First-principles data

Calculations on CaLuHf2N4 (space group Imma) with DFT (r2SCAN) yield a ρ of 10.39 g/cm³, an energy above the convex hull of competing phases of -1 meV/atom, an E$_{coh}$ of 6.71 eV per atom and a D(E$_{F}$) of 0.14 per eV per atom.